r2SCAN predicts that TaNb$_{2}$VO$_{10}$ (Pm) has an a of 3.951 Å, a lattice parameter b of 3.771 Å, a unit-cell parameter c of 12.67 Å, a density ρ of 5.083 g cm⁻³ and a ∠(a, c) of the conventional cell of 90.03 degrees. PBEsol gives InN (P$\bar{6}$m2) a density of states within about 0.2 eV of the Fermi energy of 0.163 states/eV per atom, an average v$_{F}$ of 4.068 10⁵ m/s and an E − E$_{WZ}$ of 540.8 meV per atom. r2SCAN gives MgSnO$_{3}$ (R3m) (remark: doubtful: the cell is unstable against strain in DFT) a stiffness matrix element C11 of 231.0 GPa, a stiffness matrix element C12 of 111.1 GPa, a stiffness matrix element C13 of 75.37 GPa, a stiffness matrix element C33 of 215.7 GPa and a stiffness matrix element C44 of -34.48 GPa. PBE+D3(BJ) predicts that In$_{2}$GaAlSb$_{4}$ (P3m1) (-3.6% (11$\bar{2}$0) biaxial strain, out-of-plane dimension fixed) has a calculated E$_{g}$ of 0.00 eV.